DFT results

Buckingham (force field) gives anatase (TiO2) (+2% biaxial strain in the (001) plane, other dimensions held) a ΔE vs. the undeformed cell of 13.77 meV/atom and a direction-averaged in-plane stress σ_ip (positive for tension) of 9.145 GPa.

PET-MAD-S 1.6 (machine-learned potential) predicts that LaYSn2Sb2O12 (space group P31m) (+2.25% biaxial strain in the (0001) plane, other dimensions held) has a ΔE vs. the undeformed cell of 15.90 meV/atom and a direction-averaged in-plane stress σ_ip (positive for tension) of 7.764 GPa.

PET-OMAD-S (machine-learned potential) gives Ba3Mg6Pt3Ag2Au (space group Fmm2) (+3% biaxial strain in the (010) plane, other dimensions held) a ΔE vs. the undeformed cell of 14.69 meV/atom and a direction-averaged in-plane stress σ_ip (positive for tension) of 3.077 GPa.

SevenNet-0 (machine-learned potential) gives CrRh2Te4 (space group C2/m) (-3% biaxial strain in the (100) plane) a ΔE vs. the undeformed cell of 9.648 meV/atom and a direction-averaged in-plane stress σ_ip (positive for tension) of -2.053 GPa.

HSE06 hybrid DFT predicts that D019 WCo3 (-2.4% biaxial strain in the (0001) plane) (remark: doubtful) has a ΔE vs. the undeformed cell of 28.30 meV/atom and a direction-averaged in-plane stress σ_ip (positive for tension) of -17.64 GPa.

Vashishta (force field) gives wurtzite InP (-1.6% biaxial strain in the (10-10) plane) a ΔE vs. the undeformed cell of 4.648 meV/atom and a direction-averaged in-plane stress σ_ip (positive for tension) of -1.727 GPa.

SevenNet-l3i5 (machine-learned potential) predicts that La3Pt2CuIn3 (space group P-62m) (+3% shear strain between [0001] and [1-100]) has a ΔE vs. the undeformed cell of 1.523 meV/atom and a shear stress component of 0.674 GPa.

SevenNet-l3i5+D3(BJ) (machine-learned potential) gives InGaO3 (space group Cmc21) (+2% biaxial strain in the (010) plane, other dimensions held) a ΔE vs. the undeformed cell of 8.639 meV/atom and a direction-averaged in-plane stress σ_ip (positive for tension) of 5.229 GPa.

r2SCAN meta-GGA predicts that ZrSnS4 (space group P-4m2) (-3% uniaxial strain along [001]) has a ΔE vs. the undeformed cell of 3.432 meV/atom and a uniaxial stress σ (positive in tension) of -1.474 GPa.

PET-OMat-S (machine-learned potential) predicts that In2AlGa2P4As (space group Cm) (+2.4% uniaxial strain along [100]) has a ΔE vs. the undeformed cell of 4.497 meV/atom and a uniaxial stress σ (positive in tension) of 2.532 GPa.

MACE-MPA-0 (machine-learned potential) gives Mn3B4 (space group Immm) (-0.8% biaxial strain in the (100) plane) a ΔE vs. the undeformed cell of 1.865 meV/atom and a direction-averaged in-plane stress σ_ip (positive for tension) of -4.989 GPa.

DFT (PBEsol) gives TaP (space group I41md) (+0.8% uniaxial strain along [110]) a ΔE vs. the undeformed cell of 1.322 meV/atom and a uniaxial stress σ (positive in tension) of 3.413 GPa.

PET-MAD-S 1.6 (machine-learned potential) predicts that Y8C2BiPb3 (space group Amm2) (-0.8% biaxial strain in the (001) plane) has a ΔE vs. the undeformed cell of 1.706 meV/atom and a direction-averaged in-plane stress σ_ip (positive for tension) of -1.280 GPa.

PET-OMat-S (machine-learned potential) predicts that CrCoPt6 (space group P4mm) (+1% biaxial strain in the (001) plane) has a ΔE vs. the undeformed cell of 1.987 meV/atom and a direction-averaged in-plane stress σ_ip (positive for tension) of 2.145 GPa.

CHGNet 0.3.0 (machine-learned potential) predicts that AlB2-type HfB2 (space group P6/mmm) (+2% uniaxial strain along [0001]) has a ΔE vs. the undeformed cell of 2.894 meV/atom and a uniaxial stress σ (positive in tension) of 4.642 GPa.

PET-OMat-S (machine-learned potential) predicts that NbCo4Pt (space group F-43m) (+3% biaxial strain in the (001) plane, other dimensions held) has a ΔE vs. the undeformed cell of 29.54 meV/atom and a direction-averaged in-plane stress σ_ip (positive for tension) of 11.90 GPa.

GFN1-xTB (tight binding) gives W (space group Pm-3n) (-1.5% uniaxial strain along [110]) a ΔE vs. the undeformed cell of 1.387 meV/atom and a uniaxial stress σ (positive in tension) of -1.587 GPa.

SevenNet-0 (machine-learned potential) predicts that Cu2HgSnSe2S2 (space group Fmm2) (-0.8% biaxial strain in the (001) plane) has a ΔE vs. the undeformed cell of 0.501 meV/atom and a direction-averaged in-plane stress σ_ip (positive for tension) of -0.427 GPa.

MACE-MPA-0 (machine-learned potential) gives Mg2Cd3S3Se2 (space group Imm2) (-1% uniaxial strain along [001]) a ΔE vs. the undeformed cell of 0.188 meV/atom and a uniaxial stress σ (positive in tension) of -0.222 GPa.

GFN1-xTB (tight binding) predicts that Al6AsP5 (space group Cm) (+2% uniaxial strain along [001], other dimensions held) has a ΔE vs. the undeformed cell of 3.226 meV/atom and a uniaxial stress σ (positive in tension) of 2.334 GPa.

Stillinger-Weber (force field) gives CdHg2S2Se (space group R3m) (-0.75% biaxial strain in the (0001) plane) a ΔE vs. the undeformed cell of 1.055 meV/atom and a direction-averaged in-plane stress σ_ip (positive for tension) of -0.875 GPa.

PET-OMAD-S+D3(BJ) (machine-learned potential) gives In2Al5GaTe4S4 (space group Cm) (+3.6% biaxial strain in the (100) plane, other dimensions held) a ΔE vs. the undeformed cell of 17.43 meV/atom and a direction-averaged in-plane stress σ_ip (positive for tension) of 2.903 GPa.

r²SCAN+D3(BJ) gives Hf4ZrTiS2Se10 (space group P1) (+3% biaxial strain in the (001) plane, other dimensions held) a ΔE vs. the undeformed cell of 11.84 meV/atom and a direction-averaged in-plane stress σ_ip (positive for tension) of 2.512 GPa.

CHGNet 0.3.0 (machine-learned potential) predicts that Pt4MgGa5 (space group Cm) (+2% uniaxial strain along [001]) (remark: doubtful: it relaxed to a cell whose proportions differ from the given one's by over 8%) has a ΔE vs. the undeformed cell of 0.229 meV/atom and a uniaxial stress σ (positive in tension) of 0.126 GPa.

GFN1-xTB (tight binding) gives GaAl5P4As2 (space group Cm) (+1% biaxial strain in the (001) plane) a ΔE vs. the undeformed cell of 1.578 meV/atom and a direction-averaged in-plane stress σ_ip (positive for tension) of 1.141 GPa.

DFT (PBEsol) predicts that B11 TiAu (-2% biaxial strain in the (001) plane) (remark: doubtful) has a ΔE vs. the undeformed cell of 7.159 meV/atom.

PET-MAD-S 1.6 (machine-learned potential) predicts that CdGa4Sb4Se (space group R3m) (-1.6% biaxial strain in the (0001) plane) has a ΔE vs. the undeformed cell of 4.871 meV/atom and a direction-averaged in-plane stress σ_ip (positive for tension) of -1.737 GPa.

PET-OMat-S (machine-learned potential) gives MnFe4Al3 (space group P4/mmm) (+2% uniaxial strain along [001], other dimensions held) a ΔE vs. the undeformed cell of 3.297 meV/atom and a uniaxial stress σ (positive in tension) of 4.428 GPa.

r²SCAN+rVV10 predicts that C10H14O4Pt (space group P-1) (-2.4% biaxial strain in the (001) plane, other dimensions held) has a ΔE vs. the undeformed cell of 1.326 meV/atom and a direction-averaged in-plane stress σ_ip (positive for tension) of -1.107 GPa.

GFN1-xTB (tight binding) gives PbTe (space group P63/mmc) (-1% uniaxial strain along [0001]) a ΔE vs. the undeformed cell of 0.555 meV/atom and a uniaxial stress σ (positive in tension) of -0.577 GPa.

DFT (PBEsol) gives CuAgHgSnTe4 (space group I-4) (+2.25% biaxial strain in the (001) plane) a ΔE vs. the undeformed cell of 6.539 meV/atom and a direction-averaged in-plane stress σ_ip (positive for tension) of 1.554 GPa.

DFT (PBEsol) gives Ag2HfS2Se (space group C2/m) (-2% uniaxial strain along [010]) a ΔE vs. the undeformed cell of 1.775 meV/atom and a uniaxial stress σ (positive in tension) of -1.292 GPa.